Simulation summary

| formula | system | theory | remark | O K-edge absorption intensity at the top of peak 1 of 3 (as a cross section) [Mb] | maximum cross-section σ_max of O K-edge absorption peak 2 of 3 [Mb] | O K-edge absorption cross section at the 3rd of 3 peaks [Mb] |
|---|---|---|---|---|---|---|
| amorphous InGaZnO4 (cooled at 270 K/ps) | O atom (neighbours Ga at 1.83 Å (which has 4 O), Zn at 2.07 Å (4 O), Zn at 2.07 Å (3 O), In at 2.14 Å (6 O); 3.06 Å from the defect) at an O vacancy (charge +2; the missing O was bonded to 1 In, 1 Ga and 1 Zn; nearest metals Zn at 2.1 Å, In at 2.5 Å, Ga at 3.0 Å, Ga at 3.1 Å and Ga at 3.5 Å), 1 eV broadening, energy scale calibrated to ZnO's measured peak | r2SCAN with half a core hole | not checked against measurements; a learned potential made the glass | 1.01 | 1.33 | 0.86 |